Calculated properties

| formula | theory | shortest bond from adsorbate O to surface Al [Å] | O-H bond length within the adsorbate [Å] |
|---|---|---|---|
| OH(ads) on RuAl(110) with Al/Ru termination | rev-vdW-DF2 | 1.97 | 0.98 |